First-principles data

optB88-vdW on rev-vdW-DF2 geometries gives an ordered monolayer of the alcohol C18H38O (R-OH → RO* + ½ H2, R = octadecyl) on bare Ir(111) (5.24 molecules per nm², 1 per cell) (remark: this kind of calculation missed its lab check; such changes were mostly too negative; noisy by about 0.05 eV) a Φ_coated − Φ_uncoated of -1.17 eV.
BEEF-vdW on rev-vdW-DF2 geometries gives an ordered monolayer of the thiol C11H22S (R-SH → RS* + ½ H2, R = undec-10-enyl) on unmodified nickel (111) (molecular coverage 5.5 nm⁻², 2 per periodic cell) (remark: this kind of calculation missed its lab check; such changes were mostly too negative) a Φ_coated − Φ_uncoated of -1.25 eV.
optB88-vdW on rev-vdW-DF2 geometries gives an ordered monolayer of the carboxylic acid C7H6O2 (R-COOH → RCOO* + H*, R = phenyl, H* on a surface anion) on bare tetragonal SrTiO3(001), SrO-ended (molecular coverage 2.2 nm⁻², 2 per periodic cell) (remark: this kind of calculation missed its lab check; such changes were mostly too negative) a WF shift vs. uncoated substrate (flat-band vacuum-level step) of 1.72 eV.
BEEF-vdW on rev-vdW-DF2 geometries predicts that an ordered monolayer of the carboxylic acid C5H10O2 (R-COOH → RCOO* + H*, R = butyl, H* on a surface anion) on clean β-Ga₂O₃ (010) surface (molecular coverage 2.91 nm⁻², 2 per periodic cell) (remark: this kind of calculation missed its lab check; such changes were mostly too negative) has a WF shift vs. uncoated substrate (flat-band vacuum-level step) of -1.64 eV.
rev-vdW-DF2 gives an ordered monolayer of the carboxylic acid C11H5F17O2 (R-COOH → RCOO* + H*, R = 1H,1H,2H,2H-perfluorodecyl, H* on a surface anion) on bare GaN(10-10) (2.43 molecules per nm², 2 per cell) (remark: this kind of calculation missed its lab check; such changes were mostly too negative) a WF shift vs. uncoated substrate (flat-band vacuum-level step) of -0.07 eV.
rev-vdW-DF2 predicts that an ordered monolayer of the phosphonic acid C12H24F3O3P (R-PO(OH)2 → RPO3H* + H*, R = 12,12,12-trifluorododecyl, H* on a surface anion) on bare (101̄0)-oriented AlN surface (molecular coverage 2.59 nm⁻², 2 per periodic cell) (remark: this kind of calculation missed its lab check; such changes were mostly too negative; protons moved, so the layer isn't quite the equation's product) has a WF shift vs. uncoated substrate (flat-band vacuum-level step) of 1.47 eV.
optB88-vdW on rev-vdW-DF2 geometries gives an ordered monolayer of the sulfonic acid C8H18O3S (R-SO3H → RSO3* + H*, R = octyl, H* on a surface anion) on bare hex-La₂O₃(0001) (molecular coverage 3.74 nm⁻², 2 per periodic cell) (remark: this kind of calculation missed its lab check; such changes were mostly too negative; includes a rearrangement of the surface) a WF shift vs. uncoated substrate (flat-band vacuum-level step) of -0.31 eV.
optB88-vdW on rev-vdW-DF2 geometries predicts that an ordered monolayer of the sulfonic acid C12H26O3S (R-SO3H → RSO3* + ½ H2, R = dodecyl) on unmodified gold (111) (molecular coverage 3.43 nm⁻², 1 per periodic cell) (remark: this kind of calculation missed its lab check; such changes were mostly too negative; noisy by about 0.05 eV; without the herringbone reconstruction) has a Φ_coated − Φ_uncoated of 0.71 eV.
rev-vdW-DF2 gives an ordered monolayer of the carboxylic acid C3H6O2 (R-COOH → RCOO* + ½ H2, R = ethyl) on bare NiAl(110) (3.46 molecules per nm², 2 per cell) (remark: this kind of calculation missed its lab check; such changes were mostly too negative) a Φ_coated − Φ_uncoated of -1.71 eV.
r2SCAN+rVV10 on rev-vdW-DF2 geometries predicts that an ordered monolayer of the aminosilane C15H35NOSi (O-H* + R-SiMe2(NMe2) → O-SiMe2R* + HNMe2, R = 11-hydroxyundecyl) on hydroxyl-terminated α-Al₂O₃(0001) (bridging OH, 15.3 nm⁻²) (molecular coverage 2.04 nm⁻², 2 per periodic cell) (remark: this kind of calculation missed its lab check; such changes were mostly too negative) has a WF shift vs. uncoated substrate (flat-band vacuum-level step) of 0.21 eV.
r2SCAN+rVV10 on rev-vdW-DF2 geometries predicts that an ordered monolayer of the carboxylic acid C7H6O2 (R-COOH → RCOO* + H*, R = phenyl, H* on a surface anion) on bare (100)-oriented MgO surface (molecular coverage 4.55 nm⁻², 2 per periodic cell) (remark: this kind of calculation missed its lab check; such changes were mostly too negative) has a WF shift vs. uncoated substrate (flat-band vacuum-level step) of 0.48 eV.
rev-vdW-DF2 gives an ordered monolayer of the phosphonic acid C11H23O3P (R-PO(OH)2 → RPO3H* + H*, R = undec-10-enyl, H* on a surface anion) on bare rutile SnO₂(110) (molecular coverage 2.33 nm⁻², 1 per periodic cell) (remark: this kind of calculation missed its lab check; sensitive to the slab's thickness; such changes were mostly too negative; protons moved, so the layer isn't quite the equation's product) a WF shift vs. uncoated substrate (flat-band vacuum-level step) of -1.15 eV.